[r2SCAN+rVV10] Cs2PbO2 in P-1: band gap pressure coefficient = 12.8 meV/GPa, calculated volumetric deformation potential of the energy gap = -0.27 eV, calculated direct-gap volume deformation potential aV = -0.27 eV, B = 21.3 GPa
[HSE06] K2TeI4Cl2 in C2/m: calculated Eg^dir = 2.38 eV, bandgap calculated with spin–orbit coupling (SOC) = 1.89 eV, calculated smallest direct gap including spin–orbit coupling (SOC) = 2.11 eV